Q: What does r2SCAN meta-GGA give for Hg4S3Te (R3m)?
A: The frequency of the lowest Γ-point optical mode (negative values denote imaginary frequencies) is 13.38 cm-1.

Task: estimate the DFT-LDA result for chalcopyrite CdSnP2 (I-42d).
Answer: frequency of the lowest Γ-point optical mode (negative values denote imaginary frequencies) 56.92 cm-1

Q: What does r2SCAN meta-GGA give for tetragonal AgCl4In (I-4) (at 3 GPa)?
A: The frequency of the lowest Γ-point optical mode (negative values denote imaginary frequencies) is 33.60 cm-1, the relative permittivity εr (electronic contribution, averaged over directions) is 3.354 and the orientationally averaged refractive index in the long-wavelength limit is 1.831.

Task: estimate the HSE06+D3 result for TeP2O6F2 (P-3) (-1% biaxial strain in the (0001) plane).
Answer: frequency of the lowest Γ-point optical mode (negative values denote imaginary frequencies) -25.34 cm-1

Q: What does DFT (PBEsol) give for 8H-CSi (P6_3mc) (+1% biaxial strain in the (0001) plane)?
A: The frequency of the lowest Γ-point optical mode (negative values denote imaginary frequencies) is 109.8 cm-1, the lattice thermal conductivity (κxx + κyy + κzz)/3 at 300 K is 304.2 W/(m·K), the lattice thermal conductivity κ⊥ (normal to c) at 300 K is 344.3 W/(m·K), the c-axis component of the lattice thermal conductivity tensor at 300 K is 224.1 W/(m·K) and the κl,avg (300 K, no isotope scattering) is 340.5 W/(m·K).
In the lab, unstrained CSi (4H, P63mc) shows a thermal conductivity of 4.9 W/(cm K) (300 K). In the lab, unstrained CSi (6H, P63mc) shows a thermal conductivity of 273 W/(m K) (single crystal, along c, 300 K, semi-insulating). In the lab, unstrained CSi (hexagonal α, P63mc) shows a thermal conductivity of 490 W/(m K) (single crystal, in the basal plane, 298 K).

Task: estimate the r2SCAN meta-GGA result for rhombohedral BaGaLiNi (R3m).
Answer: frequency of the lowest Γ-point optical mode (negative values denote imaginary frequencies) 36.37 cm-1

Q: What does r2SCAN meta-GGA give for tetragonal AlLi2Se4Tl (I-4) (-3% biaxial strain in the (001) plane)?
A: The frequency of the lowest Γ-point optical mode (negative values denote imaginary frequencies) is 57.06 cm-1, the relative permittivity εr (electronic contribution, averaged over directions) is 6.018 and the orientationally averaged refractive index in the long-wavelength limit is 2.453.

Task: estimate the HSE06 hybrid DFT result for tetragonal AlCd2CuS4 (I-4).
Answer: frequency of the lowest Γ-point optical mode (negative values denote imaginary frequencies) 65.18 cm-1

Task: estimate the HISS result for monoclinic Cd3Mg2Se3Te3Zn (Cm).
Answer: frequency of the lowest Γ-point optical mode (negative values denote imaginary frequencies) 43.50 cm-1

Q: What does SG4 give for tetragonal CuInMgTi (P4mm)?
A: The frequency of the lowest Γ-point optical mode (negative values denote imaginary frequencies) is 97.40 cm-1.

Q: What does DFT (PBEsol) give for cubic CuHfPtZn (F-43m)?
A: The frequency of the lowest Γ-point optical mode (negative values denote imaginary frequencies) is 100.4 cm-1.

Q: What does HSE06 hybrid DFT give for tetragonal MgN2Sn (I4_1/amd)?
A: The frequency of the lowest Γ-point optical mode (negative values denote imaginary frequencies) is 162.8 cm-1.

Task: estimate the DFT (PBEsol) result for rhombohedral Al2Ga3In2P7 (R3m).
Answer: frequency of the lowest Γ-point optical mode (negative values denote imaginary frequencies) 38.19 cm-1

Task: estimate the PET-OMAD-S (machine-learned potential) result for rhombohedral Be3CdSe7Zn3 (R3m).
Answer: frequency of the lowest Γ-point optical mode (negative values denote imaginary frequencies) 22.07 cm-1, lattice thermal conductivity (κxx + κyy + κzz)/3 at 300 K 8.088 W/(m·K), lattice thermal conductivity κ⊥ (normal to c) at 300 K 9.566 W/(m·K), c-axis component of the lattice thermal conductivity tensor at 300 K 5.131 W/(m·K) and κl,avg (300 K, no isotope scattering) 8.615 W/(m·K)

Q: What does HSE06 hybrid DFT give for GaAl2BAs4 (P3m1)?
A: The frequency of the lowest Γ-point optical mode (negative values denote imaginary frequencies) is 57.75 cm-1.

Q: What does DFT (PBEsol) give for monoclinic Mo2Ni6Ru3W (C2/m) (-3.6% biaxial strain in the (001) plane)?
A: The frequency of the lowest Γ-point optical mode (negative values denote imaginary frequencies) is 93.97 cm-1.